{"formula": "Zn2GeO3", "sg": "Pna21", "xc": "r2SCAN meta-GGA", "V/N [A^3/atom]": 14}